Computed values

r2SCAN+rVV10 gives the (100) surface of Cs2AuMnBr6 (I4/mmm) (15.4 Å film) a highest spin magnetic moment among all atomic sites of 3.976 μB.
DFT-PBEsol gives a (100) slab of strontium rhodium cobalt arsenide (SrRhCoAs2) (I-4m2, no. 119) (t_film = 5.9 Å) an E_surf of 1.2 J/m2.
DFT (r2SCAN) gives MgZn2Al2 (I4/mmm) a volume of 18 Å3/atom.
DFT (r2SCAN) predicts that the (10-10) surface of Y3Sb2S (P-3m1) (7.2 Å film) has a ⟨d_NN⟩ of 2.837 angstrom, a separation of the film's two opposite outermost atomic planes of 6.156 angstrom and a min. internuclear distance of 2.611 angstrom.
DFT (r2SCAN) gives Pt9In2Bi (P4/mmm) an electronic density of states near the Fermi level (within about 0.4 eV) of 0.478 states/eV per atom.
hybrid DFT (HSE06) predicts that Al_Si in Ni6 S2 Si1 (I4mm, no. 107) (1 out of 4) has a substitution energy E_sub of -0.3 eV.
hybrid DFT (HSE06) gives intermetallic Hf3TiIn (Cmcm, no. 63) a formation energy per atom of -0.1 eV/atom.
mBEEF gives neutral V_H in cesium palladium hydride (Cs2PdH2) (Pnnm, no. 58) (30-atom supercell, referenced to the pure elements) (remark: doubtful: it includes the strain energy of another functional's geometry) a formation enthalpy of 1.4 eV.
hybrid DFT (HSE06) gives neutral V_C in dizirconium carbide (P-3m1, no. 164) (C-rich environment, 27 atoms per supercell) (remark: doubtful: it includes the strain energy of another functional's geometry) a formation enthalpy of 2.9 eV.
DFT-PBEsol gives neutral Cs_i in cesium cadmium chloride (Cs3CdCl5) (I4/mcm, no. 140) (supercell of 36 atoms) a net spin magnetic moment per cell of 1 μB and a highest spin magnetic moment among all atomic sites of 0.267 μB.
r2SCAN+D3(BJ) gives S2 Se4 Sn2 Ti1 (C2/m, no. 12) a volume of 24 Å3/atom.
DFT-PBEsol gives a neutral Hg-on-S antisite (site 1 of 4) in HgZn5S4Se2 (P1) (24-atom cell, from the pure elements) a formation enthalpy of 4.0 eV.